Computed values

Crystal  System  Method  Remark  Isotropic ¹¹B hyperfine coupling a [MHz]  Axial ¹¹B hyperfine coupling b (A∥ = a + 2b) [MHz]
cubic BN  Si on the B site next to a B-site vacancy (Si_B–V_B), charge 0, spin 1, about Cs symmetry, nucleus: B with 4 N at 1.51 to 1.58 Å, 4.1 Å from the atom with the most spin, mean of 2 alike  HSE  in a test radical the isotropic part was over 25% off the all-electron value  -6.49  1.26